Q: What does transition-state theory on r2SCAN+rVV10 give for the reaction H* + H* → H2(g) (recombinative desorption) at the two atoms of one dimer (Ge-H and Si-H) on Ge(001)-(2×1) with no spectator adsorbates around the reaction site (2.56 nm² surface cell) (remark: this method missed its lab check on barriers; a higher saddle may lie on the way; other bonds change too; the surface rearranged as it relaxed)?
A: The log10 of the rate constant of crossing the barrier in s⁻¹ (300 °C) is -3.5, the log10 of the rate constant of crossing the barrier in s⁻¹ (400 °C) is -0.9 and the log10 of the rate constant of crossing the barrier in s⁻¹ (500 °C) is 1.0.

Task: estimate the transition-state theory on HSE06-D3(BJ)//r2SCAN+rVV10 result for the reaction O-SiMe2(NMe2)* → O-SiHMe2* + MeN=CH2 (β-hydride elimination; following O-H* + SiMe2(NMe2)2 → O-SiMe2(NMe2)* + HNMe2; the grafted Si is bonded to one O of the surface) on hydroxylated (101) surface of α-cristobalite SiO2, 4.9 OH nm⁻², all single silanols (1.63 nm² surface cell) (remark: not checked against measurements).
Answer: log10 of the rate constant of crossing the barrier in s⁻¹ (100 °C) -34.3, log10 of the rate constant of crossing the barrier in s⁻¹ (200 °C) -24.1, log10 of the rate constant of crossing the barrier in s⁻¹ (300 °C) -17.5 and log10 of the rate constant of crossing the barrier in s⁻¹ (400 °C) -12.8

Task: estimate the transition-state theory on r2SCAN+rVV10 result for the reaction Si-H* + Si2Cl6 → Si-Si(SiCl3)Cl2* + HCl (ligand exchange on a hydrogen-ended surface; SiCl3 = trichlorosilyl) on Si(100)-(2×1) with H-Si-Si-H surface dimers (1.18 nm² surface cell) (remark: not checked against measurements).
Answer: log10 of the rate constant of crossing the barrier in s⁻¹ (from the adsorbed state, 300 °C) -3.0 and log10 of the rate constant of crossing the barrier in s⁻¹ (from the adsorbed state, 400 °C) -0.6

Q: What does transition-state theory on rev-vdW-DF2//r2SCAN+rVV10 give for the etch step *RuO + *Cl → RuOCl(g) (the Ru is an adatom, and takes Cl from the terrace) on Ru(0001) with a terrace Cl density of 4.0 per nm² (1.01 nm² surface cell) (remark: not checked against measurements; a higher saddle may lie on the way; the products lie above the transition state)?
A: The log10 of the rate constant of crossing the barrier in s⁻¹ (25 °C) is 5.7, the log10 of the rate constant of crossing the barrier in s⁻¹ (250 °C) is 8.7 and the log10 of the rate constant of crossing the barrier in s⁻¹ (600 °C) is 10.3.

Q: What does transition-state theory on RPBE//r2SCAN+rVV10 give for the reaction O-H* + AlMe2(OiPr) → O-AlMe(OiPr)* + CH4 (first ligand exchange) on hydroxylated (0001) surface of α-Al2O3 with a bridging OH density of 15.3 nm⁻² (1.37 nm² surface cell) (remark: r2SCAN+rVV10 missed its lab check on barriers)?
A: The log10 of the rate constant of crossing the barrier in s⁻¹ (from the adsorbed state, 100 °C) is 2.4, the log10 of the rate constant of crossing the barrier in s⁻¹ (from the adsorbed state, 200 °C) is 4.5, the log10 of the rate constant of crossing the barrier in s⁻¹ (from the adsorbed state, 300 °C) is 5.9 and the log10 of the rate constant of crossing the barrier in s⁻¹ (from the adsorbed state, 400 °C) is 6.8.

Q: What does transition-state theory on rev-vdW-DF2//r2SCAN+rVV10 give for the reaction SiH2Cl* → SiHCl* + H* (decomposition of an adsorbed fragment; the group's H moves to a surface Si atom that is three or more bonds from its site, and its Si atom bonds to a surface Si atom that is two bonds from its site) at the two atoms of one dimer (Si-SiH2Cl and Si-Cl) on otherwise clean Si(001)-2×1 with one P atom substituted at the nearest equivalent top-layer site that is not bonded to the site (2.36 nm² surface cell) (remark: r2SCAN+rVV10 missed its lab check on barriers; a bare dimer is flat rather than buckled in some state; a lower path may exist; its electronic state is in doubt)?
A: The log10 of the rate constant of crossing the barrier in s⁻¹ (400 °C) is 4.7, the log10 of the rate constant of crossing the barrier in s⁻¹ (600 °C) is 6.6, the log10 of the rate constant of crossing the barrier in s⁻¹ (800 °C) is 7.7 and the log10 of the rate constant of crossing the barrier in s⁻¹ (1000 °C) is 8.5.

Task: estimate the transition-state theory on ωB97M-V//r2SCAN+rVV10 result for the reaction O-AlCl2* + H2O → O-AlCl(OH)* + HCl (co-reactant's ligand exchange; following O-H* + AlCl3 → O-AlCl2* + HCl; the grafted Al is bonded to one O and one OH of the surface) on amorphous InGaZnO4 surface with an OH density of 6.9 nm⁻² (1.16 nm² surface cell) (remark: r2SCAN+rVV10 missed its lab check on barriers; a higher saddle may lie on the way; one patch of a glass that a learned potential made; the barrier may be largely the molecule's release from another site; the products lie above the transition state).
Answer: log10 of the rate constant of crossing the barrier in s⁻¹ (from the adsorbed state, 400 °C) 5.7

Q: What does transition-state theory on r2SCAN+rVV10 give for the ligand transfer F* + AlH(CH3)2 → H* + AlF(CH3)2, which hands H to a top Hf atom (originally bonded to 5 F and 3 O) on fluorinated monoclinic HfO2(-111), with 18.3 F per nm² (1.31 nm² cell) (remark: this method missed its lab check on barriers; a lower path may exist; other bonds change too; the products lie above the transition state; the starting site has a lower form; the surface is metastable, as it has a lower form)?
A: The log10 of the rate constant of crossing the barrier in s⁻¹ (from the adsorbed state, 150 °C) is -0.2, the log10 of the rate constant of crossing the barrier in s⁻¹ (from the adsorbed state, 250 °C) is 2.3 and the log10 of the rate constant of crossing the barrier in s⁻¹ (from the adsorbed state, 350 °C) is 4.0.

Q: What does transition-state theory on ωB97M-V//r2SCAN+rVV10 give for the reaction CH3* + H* → CH2* + H2(g) (elimination from an adsorbed fragment; the group's H leaves with the other site's H, and its C atom bonds to that site) at an atom of a step's edge and a top atom bonded to it (Si-CH3 and C-H) on otherwise H-covered 4H-SiC(000-1) with bilayer steps (2.62 nm² cell) (remark: not checked against measurements)?
A: The log10 of the rate constant of crossing the barrier in s⁻¹ (1100 °C) is -2.8, the log10 of the rate constant of crossing the barrier in s⁻¹ (1350 °C) is 0.0 and the log10 of the rate constant of crossing the barrier in s⁻¹ (1600 °C) is 2.0.

Q: What does transition-state theory on RPBE//r2SCAN+rVV10 give for the reaction O-H* + GaCl3 → O-GaCl2* + HCl (first ligand exchange) on OH-covered wurtzite ZnO(0001) with 5.6 bridging OH groups per nm² (1.08 nm² surface cell) (remark: r2SCAN+rVV10 missed its lab check on barriers; the polar slab has an unscreened field; the products lie above the transition state; the saddle may be that of another motion)?
A: The log10 of the rate constant of crossing the barrier in s⁻¹ (from an intermediate, 100 °C) is -8.8, the log10 of the rate constant of crossing the barrier in s⁻¹ (from an intermediate, 200 °C) is -4.0, the log10 of the rate constant of crossing the barrier in s⁻¹ (from an intermediate, 300 °C) is -0.8 and the log10 of the rate constant of crossing the barrier in s⁻¹ (from an intermediate, 400 °C) is 1.5.

Task: estimate the transition-state theory on HSE06-D3(BJ)//r2SCAN+rVV10 result for the reaction N-WF5* + NH3 → N-WF4(NH2)* + HF (co-reactant's ligand exchange; following N-H* + WF6 → N-WF5* + HF; the grafted W is bonded to one N of the surface; one surface proton has also moved) on β-Si3N4 (0001) surface with NH2 and NH densities of 6.0 and 6.0 nm⁻², respectively (1.50 nm² surface cell) (remark: r2SCAN+rVV10 missed its lab check on barriers; the products lie above the transition state).
Answer: log10 of the rate constant of crossing the barrier in s⁻¹ (from the adsorbed state, 300 °C) 3.6 and log10 of the rate constant of crossing the barrier in s⁻¹ (from the adsorbed state, 400 °C) 4.6

Q: What does transition-state theory on rev-vdW-DF2//r2SCAN+rVV10 give for the reaction AsH3(g) → AsH2* + H* (dissociative adsorption) at the two atoms of one dimer (bare Si and bare Si) on adsorbate-free Si(001)-2×1 with one As atom on the nearest crystallographically similar top site not bonded to the site (2.36 nm² surface cell) (remark: r2SCAN+rVV10 missed its lab check on barriers; a lower path may exist; the adsorbed state is at another site)?
A: The log10 of the rate constant of crossing the barrier in s⁻¹ (from the adsorbed state, 400 °C) is 8.4, the log10 of the rate constant of crossing the barrier in s⁻¹ (from the adsorbed state, 600 °C) is 9.4, the log10 of the rate constant of crossing the barrier in s⁻¹ (from the adsorbed state, 800 °C) is 10.0 and the log10 of the rate constant of crossing the barrier in s⁻¹ (from the adsorbed state, 1000 °C) is 10.4.

Task: estimate the transition-state theory on HSE06-D3(BJ)//r2SCAN+rVV10 result for the reaction Al(CH3)3(g) → Al(CH3)2* + CH3* (dissociative adsorption; Al(CH3)2 goes to the As atom and CH3 to the Al atom) at two bonded surface atoms (bare Al and bare As) on clean (110) surface of AlAs (1.36 nm² surface cell) (remark: r2SCAN+rVV10 missed its lab check on barriers).
Answer: log10 of the rate constant of crossing the barrier in s⁻¹ (from the adsorbed state, 400 °C) 11.8 and log10 of the rate constant of crossing the barrier in s⁻¹ (from the adsorbed state, 550 °C) 12.2

Q: What does transition-state theory on HSE06-D3(BJ)//r2SCAN+rVV10 give for the reaction Cl* + H* → HCl(g) (recombinative desorption) with one atom from each of two neighbouring top atoms that aren't dimerised (GeH-Cl and GeH-H) on otherwise H-covered Ge(001)-2×1, strained by +1.5% in its plane (2.64 nm² cell) (remark: r2SCAN+rVV10 missed its lab check on barriers; a lower path may exist)?
A: The log10 of the rate constant of crossing the barrier in s⁻¹ (300 °C) is -3.8, the log10 of the rate constant of crossing the barrier in s⁻¹ (400 °C) is -1.2 and the log10 of the rate constant of crossing the barrier in s⁻¹ (500 °C) is 0.6.

Q: What does transition-state theory on RPBE//r2SCAN+rVV10 give for the reaction O-H* + O-Hf(NMe2)3* → (O)2Hf(NMe2)2* + HNMe2 (later ligand exchange; following O-H* + Hf(NMe2)4 → O-Hf(NMe2)3* + HNMe2; the grafted Hf is bonded to two O of the surface) on hydroxylated ZrO2 (monoclinic) (-111), 4.5 bridging OH/nm^2 (1.33 nm² surface cell) (remark: r2SCAN+rVV10 missed its lab check on barriers; may be largely strain)?
A: The log10 of the rate constant of crossing the barrier in s⁻¹ (100 °C) is 2.7, the log10 of the rate constant of crossing the barrier in s⁻¹ (200 °C) is 4.8, the log10 of the rate constant of crossing the barrier in s⁻¹ (300 °C) is 6.3 and the log10 of the rate constant of crossing the barrier in s⁻¹ (400 °C) is 7.2.